{"compound": "bilayer of α-In2Se3-type In2S3 (fourfold side down) on α-In2Se3-type In2S3 (fourfold side up) midway between AcBbA BcCaB and AcBbA CaAbC stacking", "system": "under 1 GPa of vertical compressive stress, atomic planes lettered upward, capitals mark anions", "method": "optB86b-vdW", "remark": "not checked against measurements; a layer's own planes slip at some shifts, so it may keep its form only by symmetry", "energy (enthalpy) relative to AcBbA BcCaB stacking [meV per unit cell]": 31.34, "interlayer spacing between the facing atomic planes [Å]": 2.918}